crystal	system	functional	remark	net Rh GPC at 200 °C [atoms/nm²]	net Rh GPC at 300 °C [atoms/nm²]	net Rh GPC at 400 °C [atoms/nm²]
thermal ALD of Rh on Rh(111) from [RhCl(CO)2]2, then chd	doses: 10 Pa for 2 s then 100 Pa for 10 s, with 5 s purges, chd: 1,3-cyclohexadiene	a mean-field microkinetic model on RPBE//rev-vdW-DF2 (worse than guessing on published processes)	this model missed its lab check; the model has no sink for the precursor's carbon, so any that stays limits growth; unlimited, CVD-like growth from an endless supply of gas	6.5	540	2200